Calculations on SiO2 (space group P3121) (α-quartz structure, in biaxial tension in (11-20), equal strains in the plane, free along its normal) with r²SCAN yield a mean in-plane Cauchy stress at a biaxial strain of 16% of 27.8 GPa, a mean in-plane Cauchy stress at a biaxial strain of 18% of 31.4 GPa, a mean in-plane Cauchy stress at a biaxial strain of 20% of 34.8 GPa, a mean in-plane Cauchy stress at a biaxial strain of 22% of 38.0 GPa and a mean in-plane Cauchy stress at a biaxial strain of 24% of 40.9 GPa.